Ag2HgSnSe4 (Pmn21), -1% uniaxial strain along [001] / r2SCAN / distance from Hg to its farthest first-shell neighbor 2.716 Å / strain averaged over the two transverse directions 0.358 %
ordered HgTe₀.₅S₀.₅ (P1), +2.4% [100] uniaxial strain / PBEsol / distance from Hg to its farthest first-shell neighbor 3.166 Å / strain averaged over the two transverse directions -0.567 %